DFT results

HSE06 hybrid DFT predicts that Cu3TaS3Te in R3m has a calculated smallest direct gap of 3.113 eV. DFT-LDA gives Sc3Tl2InSe6 in C2/m an energy of formation of -1.23 eV/atom.